Simulation summary

[PBE] SmMgZn4 (space group F-43m, #216): shear modulus = 23 GPa, Young's modulus = 60 GPa
[r²SCAN] LiAg3O2 (space group Ibam, #72): shear modulus = 21 GPa, Young's modulus = 59 GPa
[PBE] CaReMnB6 (space group Imm2, #44), nonmagnetic calculation: shear modulus = 144 GPa, Young's modulus = 356 GPa
[r²SCAN] C14 ScOs2: shear modulus = 64 GPa, Young's modulus = 177 GPa
[r2SCAN+U] BeMnAl2O6 (space group P21): shear modulus = 150 GPa, Young's modulus = 370 GPa
[r²SCAN] Rb2KAlF6 (space group Fm-3m, #225): shear modulus = 22 GPa, Young's modulus = 56 GPa
[r²SCAN] VMoCr2Ge (space group Amm2, #38): shear modulus = 109 GPa, Young's modulus = 262 GPa
[r2SCAN+rVV10] Hg5W3S6 (space group P31m, #157): shear modulus = 18 GPa, Young's modulus = 47 GPa
[r2SCAN+rVV10] Cs2WZn2As4 (space group P42/mcm, #132): shear modulus = 22.9 GPa, Young's modulus = 56.3 GPa
[r²SCAN] TbAuIn (space group P63/mmc, #194), nonmagnetic calculation: shear modulus = 37.7 GPa, Young's modulus = 98.6 GPa
[r²SCAN] Pt2Au7In3 (space group P4/mmm, #123): shear modulus = 35 GPa, Young's modulus = 98 GPa
[r²SCAN] HfCoSn (space group P-62m, #189), nonmagnetic calculation: shear modulus = 76 GPa, Young's modulus = 196 GPa
[r2SCAN+rVV10] FeAl4(PO4)5 (space group P-1, #2): shear modulus = 17 GPa, Young's modulus = 40 GPa
[r²SCAN] NaNbN2 (space group R-3m): shear modulus = 102.8 GPa, Young's modulus = 249 GPa
[r²SCAN] BaCrHO2 (space group P4/mmm, #123): shear modulus = 95.8 GPa, Young's modulus = 232 GPa
[r²SCAN] hexagonal InGaO3 (space group P63/mmc, #194): shear modulus = 83 GPa, Young's modulus = 218 GPa
[r2SCAN+rVV10] Cs2LiScBr6 (space group Fm-3m, #225): shear modulus = 14 GPa, Young's modulus = 35 GPa
[r²SCAN] Sc3Os3BeSi2 (space group P-62m): shear modulus = 106 GPa, Young's modulus = 266 GPa
[r²SCAN] titanium orthosilicate (space group Cmcm, #63): shear modulus = 84 GPa, Young's modulus = 207 GPa
[r²SCAN] EuRh2Ge2 (space group I4/mmm, #139): shear modulus = 66 GPa, Young's modulus = 164 GPa
[r²SCAN] SrRh2B2 (space group Fddd, #70): shear modulus = 63 GPa, Young's modulus = 166 GPa
[r²SCAN] CeCo2B2C (space group I4/mmm, #139): shear modulus = 64 GPa, Young's modulus = 175 GPa
[r²SCAN] CePdSn (space group Pnma): shear modulus = 32 GPa, Young's modulus = 85 GPa
[r²SCAN] PbHgF4 (space group P4/mmm, #123): shear modulus = 11 GPa, Young's modulus = 33 GPa